First-principles data

| crystal | symmetry | system | theory | remark | result |
|---|---|---|---|---|---|
| C4H12Br6O4Ta2 | #2 | at 1.5 GPa | TASK | doubtful | direction-averaged hole mass m_h (harmonic mean) 3.681 m_e |
| BaTeF6 | C2 | - | HSE | - | calculated minimum vertical band gap 6.038 eV; median energy of optical transitions 11.83 eV |